First-principles data

Si2S3O (C2)
functional: r2SCAN meta-GGA
max. Γ phonon freq. (computed cell): 970.0 1/cm
excess enthalpy over a mechanical mixture of I-42d SiS2 and I-42d SiO2: 72.55 meV atom⁻¹

InGaAlSbP4 (Pm)
functional: GFN1-xTB (tight binding)
max. Γ phonon freq. (computed cell): 424.1 1/cm